- NaLiZnP$_{2}$O$_{7}$ (C222$_{1}$, orthorhombic): HSE06 hybrid DFT calculated smallest valence-to-conduction band separation at the same k-point 6.39 eV, calculated electronic band gap E$_{g}$ with SOC included 6.39 eV
- NaLiCeS$_{3}$ (P2$_{1}$/m, monoclinic): HSE06 hybrid DFT calculated smallest valence-to-conduction band separation at the same k-point 2.23 eV, calculated electronic band gap E$_{g}$ with SOC included 1.99 eV
- delta-Y$_{2}$Si$_{2}$O$_{7}$ (Pnma, orthorhombic): HSE06 hybrid DFT calculated smallest valence-to-conduction band separation at the same k-point 7.02 eV, calculated electronic band gap E$_{g}$ with SOC included 7.02 eV
- YbGe$_{2}$VO$_{7}$ (P1, triclinic): HSE06 hybrid DFT calculated smallest valence-to-conduction band separation at the same k-point 2.52 eV
- Li$_{7}$Sr$_{2}$CuN$_{4}$ (Imm2, orthorhombic): r2SCAN meta-GGA calculated smallest valence-to-conduction band separation at the same k-point 0.74 eV
- Cs$_{2}$Er$_{2}$PuS$_{6}$ (C2/m, monoclinic): HSE06 hybrid DFT (remark: 4f levels left out) calculated smallest valence-to-conduction band separation at the same k-point 2.20 eV
- TlPuSn$_{2}$Cl$_{8}$ (P$\bar{1}$, triclinic): HSE06 hybrid DFT calculated smallest valence-to-conduction band separation at the same k-point 3.31 eV
- Ag2PdSnF8 (P-1): HSE06 hybrid DFT calculated smallest valence-to-conduction band separation at the same k-point 2.97 eV, calculated electronic band gap E$_{g}$ with SOC included 2.95 eV, calculated smallest same-k valence-to-conduction gap with SOC 2.95 eV